Calculations on Fe incorporated on the Co sublattice (Fe(Co)) in cobalt monoboride [No. 62] (25% Fe substitution) with DFT-PBE yield a density of states within about 0.4 eV of the Fermi level of 0.545 states/eV per atom, a spin polarisation near the Fermi level of -31.39 %, a net spin moment of the cell of 0.901 μB and a largest spin moment on one atom of 0.905 μB.